rev-vdW-DF2 gives the band of the O-H stretch of weakly hydrogen-bonded OH bonded to Si (the highest in wavenumber of 3 such; one mode per cell) at the reacting site after the step O-H* + HfI4 → O-HfI3* + HI on hydroxylated α-cristobalite SiO2(101) (single silanols, 4.9 OH/nm²) (1.6 nm² cell) (remark: the product may have lower forms) an average length of the stretching bonds of 0.974 Å.
harmonic transition-state theory on RPBE//rev-vdW-DF2 gives the reaction Rh(EtCp)(cod)* → Rh(cyclo[CCH2CH2CHCHCH2CH2CH])(EtCp)* + H* on Rh(100) (cod: 1,5-cyclooctadiene) (remark: the path may rise further; only an estimate, as no saddle converged; further bonds break past the saddle) a log₁₀ of the surface reaction probability per collision from the gas phase at 300 °C of -6.9.